Compound	Symmetry	Method	Calculated Eg [eV]	experiment
rock-salt tin telluride	-	GW (G0W0@HSE06)	0.2	band gap = 0.18 eV
C10H9BrN4S	P-1	r2SCAN+rVV10	2.5	-
phospham (PN2H)	P2/c	DFT-HSE06	6.4	-
magnesium tin telluride (MgSn4Te5)	R-3m	r2SCAN+rVV10	0.0	-